Simulation summary

Crystal	System	Theory	Remark	Result
InGaZnO₄ (amorphous, low density, 5.24 g/cm³)	In atom (bonded to 5 O at 2.05 to 2.22 Å), undefected host, quenched structure no. 6	LAK on r²SCAN geometries	such values missed their lab check, which had only other elements; a learned potential made the glass	quadrupole coupling C_Q of ¹¹⁵In 153 MHz
In₂O₃ in the amorphous state	In atom (bonded to 6 O at 2.09 to 2.53 Å), undefected host, quenched structure no. 1	HSE06 on r²SCAN geometries	such values missed their lab check, which had only other elements; a learned potential made the glass	quadrupole coupling C_Q of ¹¹⁵In -285 MHz
amorphous In-Ga-Zn oxide (In:Ga:Zn = 3:1:2)	In atom (bonded to 6 O; 3.38 Å from the defect) at interstitial H (charge +1; as a hydroxyl; nearest metals In at 2.6 Å, In at 2.7 Å, In at 2.8 Å, Ga at 2.8 Å and In at 2.9 Å)	HSE06 on r²SCAN geometries	such values missed their lab check, which had only other elements; a learned potential made the glass	quadrupole coupling C_Q of ¹¹⁵In -275 MHz
amorphous mixed oxide of indium, gallium and zinc in the atomic proportions 4:1:1	In atom (bonded to 5 O at 2.05 to 2.46 Å), undefected host, quenched structure no. 2	r²SCAN	such values missed their lab check, which had only other elements; a learned potential made the glass	quadrupole coupling C_Q of ¹¹⁵In 217 MHz; field-gradient asymmetry η 0.87
amorphous In-Ga-Zn oxide (In:Ga:Zn = 2:1:1)	In atom (bonded to 5 O; 3.48 Å from the defect) at interstitial H (charge +1; as a hydroxyl; nearest metals Ga at 2.4 Å, In at 2.7 Å, In at 2.8 Å, Ga at 2.9 Å and Zn at 3.0 Å)	HSE06 on r²SCAN geometries	such values missed their lab check, which had only other elements; a learned potential made the glass	quadrupole coupling C_Q of ¹¹⁵In 267 MHz
a-InGaO (In:Ga = 3:1)	In atom (bonded to 6 O at 2.09 to 2.30 Å), undefected host, quenched structure no. 3	LAK on r²SCAN geometries	such values missed their lab check, which had only other elements; a learned potential made the glass	quadrupole coupling C_Q of ¹¹⁵In 159 MHz
amorphous mixed oxide of indium, gallium and zinc in the atomic proportions 1:2:1	In atom (bonded to 5 O; 1.80 Å from the defect) at an O vacancy (charge +2; the missing O was bonded to 1 In and 2 Ga; nearest metals In at 1.8 Å, Ga at 1.9 Å, Ga at 2.2 Å, Ga at 3.5 Å and Zn at 3.7 Å)	LAK on r²SCAN geometries	such values missed their lab check, which had only other elements; a learned potential made the glass; includes a lasting rearrangement of the glass	quadrupole coupling C_Q of ¹¹⁵In 157 MHz
amorphous mixed oxide of indium, gallium and zinc in the atomic proportions 3:2:1	In atom (neighbours O at 2.06, 2.17, 2.22, 2.24 and 2.40 Å; H at 1.80 Å; nearest metal Ga at 3.20 Å; 1.8 Å from the defect) at an O vacancy holding one H (charge +1; as H on metal; the missing O was bonded to 2 In and 2 Ga; nearest metals In at 2.0 Å, Ga at 2.3 Å, In at 2.3 Å, Ga at 2.4 Å and In at 2.9 Å)	HSE06 on r²SCAN geometries	such values missed their lab check, which had only other elements; a learned potential made the glass	quadrupole coupling C_Q of ¹¹⁵In -352 MHz; field-gradient asymmetry η 0.88
amorphous mixed oxide of indium, gallium and zinc in the atomic proportions 10:1:1	In atom (bonded to 5 O and 1 H; to 6 O without the defect; 2.06 Å from the defect) at an O vacancy holding one H (charge +1; as H on metal; the missing O was bonded to 3 In; nearest metals In at 1.8 Å, In at 2.2 Å, In at 2.3 Å, In at 3.2 Å and In at 3.6 Å)	HSE06 on r²SCAN geometries	such values missed their lab check, which had only other elements; a learned potential made the glass	quadrupole coupling C_Q of ¹¹⁵In -159 MHz
amorphous mixed oxide of indium, gallium and zinc in the atomic proportions 1:1:4	In atom (bonded to 4 O; 3.40 Å from the defect) at an O vacancy holding one H (charge +1; as H on metal; the missing O was bonded to 4 Zn; nearest metals Zn at 1.9 Å, Zn at 2.1 Å, Zn at 2.4 Å, Zn at 2.8 Å and Zn at 2.9 Å)	HSE06 on r²SCAN geometries	such values missed their lab check, which had only other elements; a learned potential made the glass	quadrupole coupling C_Q of ¹¹⁵In -150 MHz
a-InGaO (In:Ga = 1:1)	In atom (bonded to 5 O; 3.49 Å from the defect) at an O vacancy (charge 0; the missing O was bonded to 1 In and 2 Ga; nearest metals Ga at 1.5 Å, Ga at 1.6 Å, In at 2.3 Å, In at 3.5 Å and Ga at 3.6 Å)	r²SCAN	such values missed their lab check, which had only other elements; a learned potential made the glass; includes a lasting rearrangement of the glass	quadrupole coupling C_Q of ¹¹⁵In -339 MHz; field-gradient asymmetry η 0.87
amorphous mixed oxide of indium, gallium and zinc in the atomic proportions 4:2:3	In atom (bonded to 6 O; 3.21 Å from the defect) at interstitial H (charge -1; as H on metal; nearest metals Zn at 1.7 Å, In at 2.0 Å, Zn at 2.4 Å, Ga at 3.2 Å and In at 3.2 Å)	r²SCAN	such values missed their lab check, which had only other elements; a learned potential made the glass; usually not the lowest form at this charge	quadrupole coupling C_Q of ¹¹⁵In -155 MHz; field-gradient asymmetry η 0.57